Computed values

## trigonal Rh2Cu (space group P-3m1)
r2SCAN results
density: 11.37 g/cm³
energy above competing phases: 31 meV/atom
cohesive energy: 4.89 eV/atom
states at Fermi level: 1.04 per eV per atom

## Ru4AlGe3 (space group R3)
r2SCAN results
net magnetic moment: 0.0 μB per atom